cubic boron nitride, cobalt on the boron site, charge 0, spin 1, about Cs symmetry, nucleus: B with 4 N at 1.51 to 1.57 Å, 2.63 Å from the atom with the most spin / PBEsol on HSE06 geometries / ¹¹B isotropic HFCC: 0.73 MHz / A_dip(¹¹B) (A∥ = A_iso + 2A_dip): 1.03 MHz / e²qQ/h for ¹¹B: 0.23 MHz / net unpaired spin inside the atomic Voronoi polyhedron: 0.010 electrons
elementary step SiHCH3* → CH3* + SiH* on Ti5Si3(0001) with mixed Si/Ti termination / rev-vdW-DF2 (remark: not checked against measurements; the program warned about an electronic state) / reaction energy for separately adsorbed reactants and products: -0.51 eV
MgO (Fm-3m), Ga on Mg's site next to Sc on Mg's site, charge 0 / r²SCAN (remark: such values missed their lab check, which had only other elements) / mean initial-state Mg 2p binding energy shift of 4 atoms at 2.6 Å from the defect centre, relative to the pristine crystal: 0.20 eV / mean initial-state Mg 2p binding energy shift of 2 atoms at 3.5 Å from the defect centre, relative to the pristine crystal: -0.49 eV
ScF3(100) slab at its fivefold-coordinated site, top Sc atom (originally bonded to 5 F) carrying 1 NH2 (the surface has 1 F fewer), surface area of 1.62 nm² per cell / r²SCAN+rVV10 (remark: includes a rearrangement of the surface) / Bader charge of the Sc atom: 2.25 e / sum of the Bader charges of the ligands: -0.62 e / displacement of the Sc atom away from the surface: -0.02 angstrom / shortest Sc–surface bond length: 2.01 angstrom / number of remaining Sc–surface bonds: 5
fluorine-on-oxygen substitutional defect in InGaZnO4 (amorphous), former O site (originally 3 × In at 2.06/2.21/2.24 Å, 1 × Zn at 2.16 Å) / HISS (remark: a learned potential made the glass; not checked against measurements; one site in one model) / Fermi level, counted upwards from the conduction band minimum, at which the ion takes two electrons and parts into a neutral O vacancy and a distant ion (charge +1): -0.09 eV
H-Si(110) surface with each top Si atom singly terminated, etch step (*Si)(*SiH)2Si• + XeF2(g) → (*Si)(*SiH)2SiF + XeF(g) (the dangling bond taking F from XeF2), simulation cell of 1.25 nm² / rev-vdW-DF2//r²SCAN+rVV10 (remark: r2SCAN+rVV10 missed its lab check on barriers; a barrierless path may exist; other bonds change too; semilocal DFT tends to lower or remove radicals' barriers) / backward activation energy Ea,b (adsorbed products as reference): 5.39 eV / maximum energy increase from any state to any later state along the reaction path, counting desorption: 2.77 eV
GaN(0001) with co-adsorbed H on surrounding sites, reaction N2H4(g) + Cl* → N2H3* + HCl(g) (exchange with a surface group; the molecule's H atom bonds to the surface group's Cl atom, and the rest of the molecule stays on the surface) at a surface Ga atom, three-quarters of the surface atoms H-terminated, an adjacent Ga among them, A = 1.05 nm² per cell / r²SCAN+rVV10 (remark: not checked against measurements) / precursor-state adsorption energy before reaction (negative = bound): -2.54 eV / E(separated products) − E(separated reactants): -0.20 eV
monoclinic arsenic telluride, bismuth on the tellurium site, 4i lattice site, nearest-neighbour shell of 3 As atoms, mean separation 2.80 Å / DD-RSH-CAM (remark: this charge state isn't settled) / nearest-neighbour Bi–As distance, charge state +1: 2.83 angstrom / Bi dopant offset from the lattice site at q = +1: 0.92 angstrom / nearest-neighbour Bi–As distance, charge state -1: 2.84 angstrom / Bi dopant offset from the lattice site at q = -1: 0.40 angstrom